First-principles data

At the GGA-PBEsol level, HfTiZr2N4 (Pmm2) (1 + 1 superlattice) shows a density of 8.691 g/cm^3, a nearest-neighbor distance averaged over all atoms of 2.213 Å, an a of 3.099 Å, a length of lattice vector b of 5.350 Å, a unit-cell parameter c of 5.358 Å and a Hf–neighbour distance averaged over the 6 closest atoms of 2.219 Å.